DFT results

HfO2 (Pca21, No. 29), La-for-Hf substitution, charge +2, spin 3/2, about C1 symmetry, nucleus: O with 3 Hf at 2.14 to 2.27 Å and 1 O at 2.29 Å, with the most spin / r2SCAN on HSE06 geometries (remark: a lower, rearranged state exists; the ground state is unsure; the defect's images may have set the spin's place; the electron may be partly the host's own; in a test radical the isotropic part was over 25% off the all-electron value) / isotropic part of the ¹⁷O hyperfine tensor -28.0 MHz / ¹⁷O dipolar hyperfine coupling T (A∥ = a_iso + 2T) -28.1 MHz
alpha-Al2O3 (R-3c, No. 167), Pt-for-Al substitution, charge 0, spin 1/2, about C1 symmetry, nucleus: O with 4 Al at 1.82 to 2.01 Å, 4.26 Å from the atom with the most spin / r2SCAN on HSE06 geometries (remark: in a test radical the isotropic part was over 25% off the all-electron value) / isotropic part of the ¹⁷O hyperfine tensor -6.64 MHz / ¹⁷O dipolar hyperfine coupling T (A∥ = a_iso + 2T) -1.32 MHz
monoclinic ZrO2, defect pair of the H interstitial and a Ta-for-Zr substitution, charge -1, spin 1/2, about C1 symmetry, nucleus: O with 3 Zr at 2.15 to 2.20 Å, 1 H at 2.25 Å and 1 Ta at 2.25 Å, 2.25 Å from the atom with the most spin / r2SCAN on HSE06 geometries (remark: in a test radical the isotropic part was over 25% off the all-electron value) / isotropic part of the ¹⁷O hyperfine tensor -0.43 MHz / ¹⁷O dipolar hyperfine coupling T (A∥ = a_iso + 2T) -2.01 MHz